{"compound": "Fe2CrCSn", "space_group": "P4/mmm", "system": "+1.5% uniaxial strain along [001]", "method": "LDA", "net magnetization [μB/atom]": 0.8}
{"compound": "Zn₃PCl₃", "space_group": "Pm, no. 6", "method": "WC", "m_e* [m_0]": 0.28}